Simulation summary

1. gaseous SiF2(dmp), name: (3-dimethylaminopropyl)difluorosilicon: ωB97M-V//ωB97X-D3(BJ) (remark: not checked against measurements) adiabatic EA with rearrangement of the anion 1.42 eV
2. gaseous CdH2, name: cadmium dihydride: ωB97M-V//ωB97X-D3(BJ) (remark: not checked against measurements; the ion is at best metastable) adiabatic EA -0.22 eV, vertical detachment energy (VDE) of the anion 0.24 eV
3. gaseous SiMeF2, name: difluoro(methyl)silicon: B2GP-PLYP-D3(BJ)//ωB97X-D3(BJ) adiabatic EA 1.51 eV
4. gaseous NiI, name: nickel monoiodide: B2GP-PLYP-D3(BJ)//ωB97X-D3(BJ) (remark: not checked against measurements; the double hybrid and the other functionals disagree; a ground state's spin is unsure; an electronic state is unsure) adiabatic EA 0.50 eV
5. gaseous C2HF, name: fluoroacetylene: r2SCAN-D4//ωB97X-D3(BJ) (remark: this method's mean absolute error is over its lab check's limit; the ion is at best metastable) adiabatic EA 0.00 eV
6. gaseous P(NHMe)2, name: bis(methylamido)phosphorus: ωB97M-V//ωB97X-D3(BJ) (remark: not checked against measurements) adiabatic EA 0.53 eV
7. gaseous Zr(NH2)3(NMe2), name: triamido(dimethylamido)zirconium: r2SCAN-D4//ωB97X-D3(BJ) (remark: not checked against measurements; more diffuse functions might bind the anion more; the ion is at best metastable) adiabatic EA -0.45 eV, vertical detachment energy (VDE) of the anion 0.22 eV
8. gaseous AlMeCl2, name: dichloro(methyl)aluminium: r2SCAN-D4//ωB97X-D3(BJ) (remark: not checked against measurements) adiabatic EA 0.93 eV, vertical detachment energy (VDE) of the anion 2.00 eV
9. gaseous Hf(NHMe)(OMe)3, name: trimethoxo(methylamido)hafnium: PBE0-D3(BJ)//ωB97X-D3(BJ) (remark: not checked against measurements; the ion is at best metastable) adiabatic EA -0.51 eV, vertical detachment energy (VDE) of the anion 0.48 eV
10. gaseous IrMeCl, name: chloro(methyl)iridium: CCSD(T)//ωB97X-D3(BJ) (remark: not checked against measurements; includes a large, rough spin-orbit shift; a ground state's spin is unsure) adiabatic EA with rearrangement of the anion 2.72 eV
11. gaseous n-C4F9, name: nonafluorobutyl radical: PBE0-D3(BJ)//ωB97X-D3(BJ) (remark: this method's mean absolute error is over its lab check's limit) adiabatic EA 1.83 eV
12. gaseous SiH(OtBu), name: (tert-butoxo)hydridosilicon: ωB97M-V//ωB97X-D3(BJ) (remark: not checked against measurements) adiabatic EA 0.25 eV